{"formula": "MgNbPt2", "sg": "P4/mmm", "xc": "LDA", "elastic constant C44 [GPa]": 138.5, "Poisson's ratio (Voigt–Reuss–Hill average)": 0.277, "longitudinal wave speed cL in a polycrystal [km s⁻¹]": 4.948, "polycrystalline transverse sound velocity [km s⁻¹]": 2.746, "Debye temperature derived from elastic moduli [K]": 367.3}
{"formula": "Zr₂PdAu₃Al₂", "sg": "P3m1", "xc": "MACE-MPA-0 (machine-learned potential)", "elastic constant C44 [GPa]": 53.00, "Poisson's ratio (Voigt–Reuss–Hill average)": 0.318, "longitudinal wave speed cL in a polycrystal [km s⁻¹]": 4.424, "polycrystalline transverse sound velocity [km s⁻¹]": 2.286, "Debye temperature derived from elastic moduli [K]": 289.0}
{"formula": "CdHg3S3Te", "sg": "R3m", "xc": "PET-MAD-S 1.6 (machine-learned potential)", "elastic constant C44 [GPa]": 11.72, "maximum phonon frequency at Γ (simulation cell) [cm-1]": 252.4, "Poisson's ratio (Voigt–Reuss–Hill average)": 0.381, "longitudinal wave speed cL in a polycrystal [km s⁻¹]": 3.102, "polycrystalline transverse sound velocity [km s⁻¹]": 1.362, "Debye temperature derived from elastic moduli [K]": 150.4}
{"formula": "NbNi", "sg": "P4/mmm", "xc": "PET-OMat-S (machine-learned potential)", "elastic constant C44 [GPa]": 100.5, "Poisson's ratio (Voigt–Reuss–Hill average)": 0.366, "longitudinal wave speed cL in a polycrystal [km s⁻¹]": 5.320, "polycrystalline transverse sound velocity [km s⁻¹]": 2.444, "Debye temperature derived from elastic moduli [K]": 337.3}
{"formula": "Ga₃Al₃P₂As₄", "sg": "P3m1", "xc": "PET-MAD-S 1.6 (machine-learned potential)", "elastic constant C44 [GPa]": 35.20, "Poisson's ratio (Voigt–Reuss–Hill average)": 0.248, "estimated Vickers hardness (empirical correlation) [GPa]": 6.503, "longitudinal wave speed cL in a polycrystal [km s⁻¹]": 5.601, "polycrystalline transverse sound velocity [km s⁻¹]": 3.244, "Debye temperature derived from elastic moduli [K]": 382.3}
{"formula": "Zn₆SnO₈", "sg": "Fm3̄m", "xc": "PBEsol+U", "elastic constant C44 [GPa]": 80.35, "Poisson's ratio (Voigt–Reuss–Hill average)": 0.314, "longitudinal wave speed cL in a polycrystal [km s⁻¹]": 5.998, "polycrystalline transverse sound velocity [km s⁻¹]": 3.126, "Debye temperature derived from elastic moduli [K]": 473.2}
{"formula": "Ni₅AlAs", "sg": "P4/mmm", "xc": "SevenNet-l3i5 (machine-learned potential)", "elastic constant C44 [GPa]": 80.03, "Poisson's ratio (Voigt–Reuss–Hill average)": 0.360, "longitudinal wave speed cL in a polycrystal [km s⁻¹]": 5.794, "polycrystalline transverse sound velocity [km s⁻¹]": 2.706, "Debye temperature derived from elastic moduli [K]": 392.8}
{"formula": "In₂Ga₃Sb₅", "sg": "I4̄m2", "xc": "PBEsol", "elastic constant C44 [GPa]": 32.10, "Poisson's ratio (Voigt–Reuss–Hill average)": 0.274, "estimated Vickers hardness (empirical correlation) [GPa]": 3.809, "longitudinal wave speed cL in a polycrystal [km s⁻¹]": 3.793, "polycrystalline transverse sound velocity [km s⁻¹]": 2.117, "Debye temperature derived from elastic moduli [K]": 223.6}
{"formula": "WHfS₂Se₂", "sg": "R3m", "xc": "rVV10", "elastic constant C44 [GPa]": 9.84, "Poisson's ratio (Voigt–Reuss–Hill average)": 0.281}
{"formula": "RhCu₂Zn₃", "sg": "P4/mmm", "xc": "MACE-MPA-0 (machine-learned potential)", "elastic constant C44 [GPa]": 78.90, "Poisson's ratio (Voigt–Reuss–Hill average)": 0.336, "longitudinal wave speed cL in a polycrystal [km s⁻¹]": 4.617, "polycrystalline transverse sound velocity [km s⁻¹]": 2.297, "Debye temperature derived from elastic moduli [K]": 323.9}
{"formula": "Cs₄BeAs₂", "sg": "R3̄m", "xc": "PET-OMat-S+D3(BJ) (machine-learned potential)", "elastic constant C44 [GPa]": 5.07, "Poisson's ratio (Voigt–Reuss–Hill average)": 0.287, "longitudinal wave speed cL in a polycrystal [km s⁻¹]": 2.377, "polycrystalline transverse sound velocity [km s⁻¹]": 1.299, "Debye temperature derived from elastic moduli [K]": 124.0}
{"formula": "AuPO₄", "sg": "I4̄", "xc": "MACE-MPA-0 (machine-learned potential)", "elastic constant C44 [GPa]": 25.51, "Poisson's ratio (Voigt–Reuss–Hill average)": 0.202, "longitudinal wave speed cL in a polycrystal [km s⁻¹]": 4.105, "polycrystalline transverse sound velocity [km s⁻¹]": 2.510, "Debye temperature derived from elastic moduli [K]": 346.4}
{"formula": "Al4C2SSe", "sg": "I-4", "xc": "PET-OMAD-S (machine-learned potential)", "elastic constant C44 [GPa]": 89.47, "Poisson's ratio (Voigt–Reuss–Hill average)": 0.257, "longitudinal wave speed cL in a polycrystal [km s⁻¹]": 7.774, "polycrystalline transverse sound velocity [km s⁻¹]": 4.445, "Debye temperature derived from elastic moduli [K]": 586.1}
{"formula": "Te2P2Se", "sg": "R-3m", "xc": "MACE-MPA-0+D3(BJ) (machine-learned potential)", "elastic constant C44 [GPa]": 20.28, "Poisson's ratio (Voigt–Reuss–Hill average)": 0.276}
{"formula": "LiZrIrPb", "sg": "F-43m", "xc": "PBEsol", "elastic constant C44 [GPa]": 85.16, "Poisson's ratio (Voigt–Reuss–Hill average)": 0.305, "longitudinal wave speed cL in a polycrystal [km s⁻¹]": 4.308, "polycrystalline transverse sound velocity [km s⁻¹]": 2.281, "Debye temperature derived from elastic moduli [K]": 294.3}
{"formula": "fcc Cu", "xc": "r2SCAN", "elastic constant C44 [GPa]": 89.92, "Poisson's ratio (Voigt–Reuss–Hill average)": 0.342, "longitudinal wave speed cL in a polycrystal [km s⁻¹]": 5.080, "polycrystalline transverse sound velocity [km s⁻¹]": 2.487, "Debye temperature derived from elastic moduli [K]": 368.7, "experiment": "C44 = 75.4 GPa (fcc), Poisson's ratio = 0.355 (polycrystal, 99.9% pure), longitudinal speed of sound = 5010 m/s (298 K, rolled), transverse speed of sound = 2.3 km/s (rolled), Debye temperature = 340 K (fcc)"}
{"formula": "BaFeSO₆", "sg": "P312", "xc": "PBEsol", "elastic constant C44 [GPa]": 41.27, "largest local spin magnetic moment μ_spin [μ_B]": 1.590, "Poisson's ratio (Voigt–Reuss–Hill average)": 0.307, "longitudinal wave speed cL in a polycrystal [km s⁻¹]": 6.437, "polycrystalline transverse sound velocity [km s⁻¹]": 3.395, "Debye temperature derived from elastic moduli [K]": 488.4}
{"formula": "Au₃AgZn₄", "sg": "R3̄m", "xc": "PET-OMat-S (machine-learned potential)", "elastic constant C44 [GPa]": 15.93, "Poisson's ratio (Voigt–Reuss–Hill average)": 0.416, "longitudinal wave speed cL in a polycrystal [km s⁻¹]": 3.204, "polycrystalline transverse sound velocity [km s⁻¹]": 1.213, "Debye temperature derived from elastic moduli [K]": 162.1}
{"formula": "Ba₃Ta₂O₈", "sg": "R3̄m", "xc": "PBEsol", "elastic constant C44 [GPa]": 19.91, "maximum phonon frequency at Γ (simulation cell) [cm-1]": 868.0, "Poisson's ratio (Voigt–Reuss–Hill average)": 0.348, "longitudinal wave speed cL in a polycrystal [km s⁻¹]": 4.023, "polycrystalline transverse sound velocity [km s⁻¹]": 1.944, "Debye temperature derived from elastic moduli [K]": 252.7}
{"formula": "Fr₂AgAsCl₆", "sg": "Fm3̄m", "xc": "PBEsol", "elastic constant C44 [GPa]": 12.93, "Poisson's ratio (Voigt–Reuss–Hill average)": 0.327, "longitudinal wave speed cL in a polycrystal [km s⁻¹]": 3.148, "polycrystalline transverse sound velocity [km s⁻¹]": 1.596, "Debye temperature derived from elastic moduli [K]": 176.0}
{"formula": "Sc₃TiAu₄", "sg": "P4/mmm", "xc": "MACE-MPA-0 (machine-learned potential)", "elastic constant C44 [GPa]": 49.89, "Poisson's ratio (Voigt–Reuss–Hill average)": 0.329, "longitudinal wave speed cL in a polycrystal [km s⁻¹]": 3.637, "polycrystalline transverse sound velocity [km s⁻¹]": 1.835, "Debye temperature derived from elastic moduli [K]": 228.9}
{"formula": "Mg₂ZnCu₃", "sg": "R3̄m", "xc": "SevenNet-0 (machine-learned potential)", "elastic constant C44 [GPa]": 23.72, "Poisson's ratio (Voigt–Reuss–Hill average)": 0.356, "longitudinal wave speed cL in a polycrystal [km s⁻¹]": 4.653, "polycrystalline transverse sound velocity [km s⁻¹]": 2.200, "Debye temperature derived from elastic moduli [K]": 300.4}
{"formula": "AlRh₂Si", "sg": "P4/mmm", "xc": "MACE-MPA-0 (machine-learned potential)", "elastic constant C44 [GPa]": 80.30, "Poisson's ratio (Voigt–Reuss–Hill average)": 0.361, "longitudinal wave speed cL in a polycrystal [km s⁻¹]": 6.044, "polycrystalline transverse sound velocity [km s⁻¹]": 2.821, "Debye temperature derived from elastic moduli [K]": 399.8}
{"formula": "CoNi₇", "sg": "Fm3̄m", "xc": "PBEsol", "elastic constant C44 [GPa]": 155.1, "largest local spin magnetic moment μ_spin [μ_B]": 1.715, "Poisson's ratio (Voigt–Reuss–Hill average)": 0.294, "longitudinal wave speed cL in a polycrystal [km s⁻¹]": 6.383, "polycrystalline transverse sound velocity [km s⁻¹]": 3.450, "Debye temperature derived from elastic moduli [K]": 525.4}